First-principles data

When EtCOOH adsorbed on Mo(110), with half a layer of O in threefold hollows (2×1) (intact molecule, surface coverage 0.89 nm^-2) is calculated with vdW-DF2, the shortest O(adsorbate)-Mo(surface) bond length is 2.28 angstrom.